First-principles data

We ran r²SCAN+rVV10//rev-vdW-DF2 on the reaction Ni(tmeda)Cl2* → NiCl2* + tmeda* on Al/Ni-terminated NiAl(110) precovered with 21.9 Ni per nm² (1.64 nm² cell, tmeda: tetramethylethylenediamine) (remark: the same calculation in rev-vdW-DF2 missed its lab check on clean surfaces' barriers; may include the slab's own magnetism; the program warned about an electronic state; an adsorbed state may be short-lived; the path may rise further; only an estimate, as no saddle converged; may be bound too weakly, as this method favours another spin; the top lies below the separated reactants or products) and found that its activation barrier from the adsorbed reactant is -0.02 eV.

When AlF₂I_ads → AlF₂_ads + I_ads on aluminum-terminated Ni₂Al₃(101̄1) is calculated with optB88-vdW//rev-vdW-DF2 (remark: the same calculation in rev-vdW-DF2 missed its lab check), the activation barrier from the adsorbed reactant is 0.27 eV and the energy of the transition state relative to the gas-phase reactant is -2.52 eV.